| Formula | Symmetry | System | Theory | Remark | Electron band mass [mₑ] | experimental value |
|---|---|---|---|---|---|---|
| Al2SeSCl2 | Pm | +1.2% uniaxial strain along [010] | r2SCAN+D3(BJ) | doubtful | 0.41 | - |
| RbHg2InTe4 | I222 | - | vdW-DF-cx | - | 0.25 | - |
| ordered WS1.5Te0.25Se0.25 | P1 | - | GFN1-xTB (tight binding) | doubtful: it relaxed to a cell whose proportions differ from the given one's by over 8% | 0.74 | - |
| GaB3NPAs2 | Cm | - | DFT-PBEsol | - | 0.54 | - |
| ordered K0.5Na0.5TlCl4 | I-4 | -1% uniaxial strain along [100] | DFT-PBEsol | - | 0.52 | - |
| 21H-carborundum | P3m1 | +1% biaxial strain in the (0001) plane | DFT (r2SCAN) | - | 0.46 | unstrained SiC (α, wurtzite, P63mc): electron mass 0.6 m_e |
| GaScO3 | R3m | - | DFT-PBEsol | - | 0.28 | - |
| C10H10Cl4N2Zn | P2_1/c | - | rVV10 | - | 4.02 | - |
| InGa6P3As4 | R3m | +3% biaxial strain in the (0001) plane, other dimensions held | DFT (r2SCAN) | - | 0.05 | - |
| ordered Rb1.5Na0.5AuSb | Pm | - | DFT-PBEsol | - | 0.33 | - |
| GeIBr2 | C2/m | at 1 GPa | DFT (LDA) | - | 0.93 | - |
| ordered AgAl0.5Ga0.5Te2 | I-4 | - | DFT (r2SCAN) | - | 0.11 | - |
| C4H7I2NS2 | Cc | at 5 GPa | HISS | doubtful | 4.38 | - |
| BaSrScNbO6 | R3 | - | revTPSS | - | 0.67 | - |
| Sr4Sb2Se | I4/mmm | - | SCAN | - | 0.15 | - |
| AsCl5 (arsenic(V) chloride) | C2/m | at 1 GPa | TASK | - | 0.67 | - |
| C8H6CrO4 | P-1 | - | DFT (LDA) | doubtful | 6.92 | - |
| SrInCuS2Se | Cmcm | - | DFT-PBEsol | - | 0.15 | - |
| C12H8AuN5O3 | C2 | -1.5% biaxial strain in the (001) plane | r2SCAN+D4+SOC | - | 2.29 | - |
| Mg3HgZn3O7 | R3m | - | DFT (r2SCAN) | - | 0.27 | - |
| PbZrO3 (lead zirconium oxide) | R-3c | +3% shear strain between [1-100] and [0001] | WC | - | 0.34 | - |
| CsPbCoH6 | Cm | - | DFT (LDA) | doubtful | 0.84 | - |
| Na2PbF2I4 | I4/mmm | - | hybrid DFT (HSE06) | - | 0.34 | - |
| Se2S | P1 | -1.2% biaxial strain in the (001) plane | DFT (LDA) | - | 0.43 | - |
| C10H8As3O6V | C2 | - | rVV10 | - | 1.28 | - |
| MgBeZn2Te4 | P3m1 | - | hybrid DFT (HSE06) | - | 0.16 | - |
| CI2Se4 | Pna2_1 | at 6 GPa | vdW-DF3-opt1 | - | 0.32 | - |
| Cs2TeAt6 | I4/m | on the lattice of Rb2TeAt6 | DFT (r2SCAN) | - | 0.28 | - |
| GaAlBAs3 | Cm | - | hybrid DFT (HSE06) | doubtful | 0.33 | - |
| LuAgMo2O8 | P-3m1 | - | hybrid DFT (HSE06) | - | 1.91 | - |
| C7H8O2Te | P-1 | at 1 GPa | HSE06+D3(BJ) | - | 1.84 | - |
| CaInAlSe4 | I-4 | -1% biaxial strain in the (100) plane | hybrid DFT (HSE06) | - | 0.29 | - |